Simulation summary

Rb3Np3SnS8 in R-3m, #166 was studied in r2SCAN+rVV10, where its field gradient Vzz (Rb) equals -6.02 ×10²¹ V/m², its field gradient's asymmetry (Rb) equals 0.40, its quadrupole coupling size (Rb) equals 19.4 MHz, its highest NQR line (Rb) equals 9.97 MHz, its field gradient Vzz (Sn) equals 1.15 ×10²¹ V/m² and its field gradient's asymmetry (Sn) equals 0.75. Within r²SCAN, La5Rh2In in I4/mcm is found to have a field gradient Vzz (Rh) of 3.42 ×10²¹ V/m², a field gradient's asymmetry (Rh) of 0.57, a field gradient Vzz (In) of -5.52 ×10²¹ V/m², a field gradient's asymmetry (In) of 0.00, a quadrupole coupling size (In) of 103 MHz and a highest NQR line (In) of 17.2 MHz. Lu6RuO12 in R-3, #148 was studied in r²SCAN, where its field gradient Vzz (Lu) equals -25.7 ×10²¹ V/m², its field gradient's asymmetry (Lu) equals 0.37, its quadrupole coupling size (Lu) equals 2171 MHz, its highest NQR line (Lu) equals 459 MHz, its field gradient Vzz (Ru) equals 1.56 ×10²¹ V/m² and its field gradient's asymmetry (Ru) equals 0.00. Within r2SCAN+rVV10, K8HI4Cl3 in R-3m, #166 is found to have a field gradient Vzz (H) of -0.015 ×10²¹ V/m², a field gradient's asymmetry (H) of 0.00, a quadrupole coupling size (H) of 0.0011 MHz, a highest NQR line (H) of 0.0008 MHz, a field gradient Vzz (Cl) of -1.36 ×10²¹ V/m² and a field gradient's asymmetry (Cl) of 0.29. LaScO2Te in Cmcm, #63 was studied in r²SCAN, where its field gradient Vzz (Te) equals 2.56 ×10²¹ V/m² and its field gradient's asymmetry (Te) equals 0.05. Within r²SCAN, NaAg2YF6 in C2/m, #12 is found to have a field gradient Vzz (Na) of 0.41 ×10²¹ V/m², a field gradient's asymmetry (Na) of 0.87, a quadrupole coupling size (Na) of 1.03 MHz, a highest NQR line (Na) of 0.577 MHz, a field gradient Vzz (Ag) of -5.40 ×10²¹ V/m² and a field gradient's asymmetry (Ag) of 0.59. Within r2SCAN+rVV10, Hg5I2 in C2/m, #12 is found to have a field gradient Vzz (I) of 48.6 ×10²¹ V/m², a field gradient's asymmetry (I) of 0.25, a quadrupole coupling size (I) of 809 MHz and a highest NQR line (I) of 240 MHz. Within r²SCAN, NaTbP2S6 in P-1, #2 is found to have a field gradient Vzz (Na) of 0.72 ×10²¹ V/m², a field gradient's asymmetry (Na) of 0.81, a quadrupole coupling size (Na) of 1.81 MHz and a highest NQR line (Na) of 0.999 MHz. Within r²SCAN, Y2NiSi in Amm2, #38 is found to have a field gradient Vzz (Ni) of 5.80 ×10²¹ V/m², a field gradient's asymmetry (Ni) of 0.56, a quadrupole coupling size (Ni) of 22.7 MHz, a highest NQR line (Ni) of 11.9 MHz, a field gradient Vzz (Si) of -0.90 ×10²¹ V/m² and a field gradient's asymmetry (Si) of 0.59. Sr2NiSn8 in P4/mmm was studied in r²SCAN, where its field gradient Vzz (Sr) equals 0.90 ×10²¹ V/m², its field gradient's asymmetry (Sr) equals 0.00, its quadrupole coupling size (Sr) equals 6.62 MHz, its highest NQR line (Sr) equals 1.10 MHz, its field gradient Vzz (Ni) equals -0.54 ×10²¹ V/m² and its field gradient's asymmetry (Ni) equals 0.00. Sr5Sb2OS in P4/mmm, #123 was studied in r2SCAN+rVV10, where its field gradient Vzz (Sb) equals 0.58 ×10²¹ V/m², its field gradient's asymmetry (Sb) equals 0.00, its quadrupole coupling size (Sb) equals 7.68 MHz, its highest NQR line (Sb) equals 2.30 MHz, its field gradient Vzz (O) equals 4.75 ×10²¹ V/m² and its field gradient's asymmetry (O) equals 0.00. Within r2SCAN+U, NiW3(PO4)6 in P1, #1 is found to have a field gradient Vzz (Ni) of 0.28 ×10²¹ V/m², a field gradient's asymmetry (Ni) of 0.94, a quadrupole coupling size (Ni) of 1.10 MHz and a highest NQR line (Ni) of 0.623 MHz.